DFT results

Q: What does DFT (PBEsol) give for the band of the bend of OH bonded to Ga (2 modes per cell) at the reacting site before the step O-H* + O-SiH2(NHtBu)* → (O)2SiH2* + tBuNH2 (earlier: SiH2(NHtBu)2 binds at O-H and loses NHtBu as tBuNH2) on amorphous InGaZnO4 surface model (OH coverage = 6.9 nm⁻²) (simulation cell of 1.2 nm²) (remark: such values missed their lab check in r2SCAN+rVV10; one small patch, and a learned potential made the glass)?
A: The intensity-weighted band centre (harmonic) is 823 cm-1.

Task: estimate the PBEsol at r2SCAN's lattice result for the H_{i}–Ti_{Hf} complex in HfZrO4 (Pc, No. 7) (polar orthorhombic phase, Hf and Zr in alternate (001) planes, charge -3, C1 symmetry, local vibrational mode: the 3rd highest of 3).
Answer: wave number within the harmonic approximation 1004 cm-1

Q: What does r2SCAN+rVV10 give for the band of the bend of CH bonded to two C and Hf (mixed with the C-C stretch of CH bonded to two C and Hf; the 3rd highest in wavenumber of 5 such; 2 modes per cell) at the reacting site after the step O-Hf(C5H5)(NMe2)(OH)* + H2O → O-Hf(C5H5)(OH)2* + HNMe2 (earlier: HfCp(NMe2)3 binds at O-H and loses NMe2 as HNMe2, then H2O replaces the grafted group's NMe2 with OH, releasing HNMe2) on α-cristobalite SiO2(101) with 4.9 single silanols per nm² (1.6 nm² cell) (remark: such values missed their lab check in r2SCAN+rVV10; the product may have lower forms)?
A: The intensity-weighted band centre (harmonic) is 1033 cm-1 and the harmonic band position after H → D exchange is 785 cm-1.

Q: What does DFT (PBEsol) give for the band of the O-H stretch of OH bonded to two Al (the higher in wavenumber of 2 such; 2 modes per cell) at the reacting site before the step O-H* + HfBr4 → O-HfBr3* + HBr on hydroxylated (0001) surface of α-Al2O3 at a bridging OH coverage of 15.3 nm⁻² (simulation cell of 1.4 nm²) (remark: such values missed their lab check in r2SCAN+rVV10)?
A: The intensity-weighted band centre (harmonic) is 3757 cm-1.

Task: estimate the RPBE at r2SCAN's lattice result for the Si_{Y}–Ge_{Y} complex in cubic Y2O3 (Ia-3, No. 206) (charge 0, C1 symmetry, local vibrational mode: the highest of 4, mainly a stretch of O-Si) (remark: its lab check passed, but had no case like this).
Answer: wave number within the harmonic approximation 822 cm-1

Task: estimate the r2SCAN+rVV10 result for the band of the bend of GeH bonded to Ge and two Si (2 modes per cell) at the reacting site after the step Ge2H6(g) → Ge2H5* + H* (at the two atoms of one dimer (bare Ge and bare Ge)) on bare silicon (001) surface with a 2×1 reconstruction (simulation cell of 2.4 nm²) (remark: the product may have lower forms).
Answer: intensity-weighted band centre (harmonic) 563 cm-1 and harmonic band position after H → D exchange 402 cm-1

Q: What does r2SCAN+rVV10 give for the band of the Si-N stretch of NH2 bonded to Hf and Si (4 modes per cell) at the reacting site after the step N-H* + HfCl4 → N-HfCl3* + HCl on β-Si3N4(0001) with 6.0 NH2 and 6.0 NH per nm² (1.5 nm² cell) (remark: such values missed their lab check in r2SCAN+rVV10; the product may have lower forms)?
A: The intensity-weighted band centre (harmonic) is 803 cm-1 and the harmonic band position after H → D exchange is 785 cm-1.

Task: estimate the rev-vdW-DF2 result for the band of the umbrella of CH3 bonded to Ir (one mode per cell) at the reacting site after the step Pt(MeCp)Me3 → Pt(MeCp)Me2* + Me* on pristine Ir(111) slab (simulation cell of 1.0 nm²) (remark: such values missed their lab check in r2SCAN+rVV10; other bonds also changed, which the equation doesn't show; the product may have lower forms).
Answer: wave number (harmonic) 1160 cm-1

Task: estimate the PBEsol at r2SCAN's lattice result for the H_{i}–N_{O} complex in ferroelectric orthorhombic HfO2 (charge +2, at a 3-fold site of O, C1 symmetry, local vibrational mode: the highest of 4, mainly a stretch of N-H).
Answer: wave number within the harmonic approximation 3272 cm-1

Task: estimate the DFT (PBEsol) result for the band of the Al-O stretch of OH bonded to Al (mixed with the motion of the slab's own bonds; 2 modes per cell) at the reacting site after the step O-H* + SiMe3(NMe2) → O-SiMe3* + HNMe2 on (OH + H)/AlN(10-10) at full coverage (one OH atop each surface Al, one H atop each surface N) (simulation cell of 0.9 nm²) (remark: the product may have lower forms).
Answer: intensity-weighted band centre (harmonic) 758 cm-1

Task: estimate the DFT (PBEsol) result for the band of the bend of CH bonded to two C and Pt (mixed with the C-C stretch of CH bonded to two C and Pt; rock of CH3 bonded to C; the 4th highest in wavenumber of 7 such; one mode per cell) at the reacting site after the step Pt(MeCp)Me3 → Pt(MeCp)Me2* + Me* on Ru(0001), with a quarter layer of O in hcp hollows (2×2) (1.0 nm² cell) (remark: such values missed their lab check in r2SCAN+rVV10; the product may have lower forms).
Answer: wave number (harmonic) 962 cm-1

Q: What does DFT (PBEsol) give for the band of the antisymmetric Mo-O stretch of O bonded to three Mo and Si (the lower in wavenumber of 2 such; one mode per cell) at the reacting site after the step SiMe3(NMe2) → SiMe3* + NMe2* on Mo(110), with half a layer of O in threefold hollows (2×1) (1.1 nm² cell) (remark: such values missed their lab check in r2SCAN+rVV10; the product may have lower forms)?
A: The wave number (harmonic) is 356 cm-1.

Q: What does DFT (r2SCAN) give for the F_{i}–F_{i} complex in GaN (charge -1, Cs symmetry, further mode above the host's phonon bands: the highest of 3, largest on an N with 4 Ga as neighbours)?
A: The wave number within the harmonic approximation is 775 cm-1.